First-principles data

* TaAsO5 (Pnma), +2.4% shear strain between [100] and [001]: DFT-PBE total energy per atom referenced to zero strain 1.064 meV atom⁻¹, τ 0.920 GPa
* Fe2CoMn (P4/mmm, No. 123): DFT-PBEsol cell volume per atom 11 Å^3/atom
* Cu2ScAlO4 (C2/m, No. 12), ε_[010] = +1%, uniaxial: DFT-PBEsol (remark: doubtful) directionally averaged hole effective mass (harmonic mean) 5.006 m_0
* HfSi4CGe4 (R3m, No. 160): PET-OMat-S (machine-learned potential) (remark: doubtful: it includes the strain energy of another functional's geometry) formation energy 0.3 eV atom⁻¹
* SnGeO4 (Cmmm, No. 65): TASK calculated lowest direct bandgap 2.460 eV
* Na3GdBr6 (R3, No. 146), +1.5% [0001] uniaxial strain, lateral dimensions fixed: DFT-PBE calculated electronic band gap 2.2 eV
* CaAl2Si2 (P-3m1, No. 164), ε_biax = +2% in the (0001) plane: DFT-PBEsol N(E) within ~0.2 eV of E_F 0.171 states/eV per atom, total energy per atom referenced to zero strain 8.191 meV atom⁻¹, average in-plane normal stress (+ tensile, − compressive) 3.039 GPa
* 2H-WSSe (P63mc), +2% biaxial strain in the (0001) plane: optB88-vdW conduction-band effective mass 0.50 m_0